First-principles data

Q: What does r2SCAN+rVV10 give for BaMgSbH (No. 156)?
A: The hole mass (in the ab plane) is 0.51 m_e and the hole mass (along c) is 1.8 m_e.

Task: estimate the r2SCAN meta-GGA result for LaAg2GeSi (No. 107).
Answer: mean Bader charge (La) 1.56 e, mean Bader charge (Ag) -0.31 e, mean Bader charge (Ge) -0.66 e and mean Bader charge (Si) -0.29 e

Q: What does r2SCAN+rVV10 give for Cs2CeSnS4 (No. 10)?
A: The hole mass (at 4° from a) is 0.51 m_e, the hole mass (along b) is 2.1 m_e and the hole mass (at 4° from the normal to the ab plane) is 4.0 m_e.

Q: What does r2SCAN+rVV10 give for C5H10N2O8Zn (No. 2)?
A: The formation energy is -0.84 eV per atom.